{"formula": "the reaction Si2H6* → 2 SiH3* on Mo(110) precovered with 2.7 N(CH3)2 per nm²", "case": "1.12 nm² cell", "xc": "harmonic transition-state theory on optB88-vdW//rev-vdW-DF2", "remark": "the same calculation in rev-vdW-DF2 missed its lab check on clean surfaces' barriers; only an estimate, as no saddle converged; may be too fast, as any rise to the separated fragments isn't counted; a reactant or product has no intact minimum", "log10 of the backward rate constant in s⁻¹ (300 °C, per site at unit coverages)": -21.1}